Simulation summary

monoclinic HfO2, nearest-neighbor La_{Hf}–Nb_{Hf} pair, charge 0, atom: Nb with 7 O at 1.87 to 2.24 Å, part of the defect by DFT-r2SCAN -> Bader charge of Nb (ground state) 2.81 e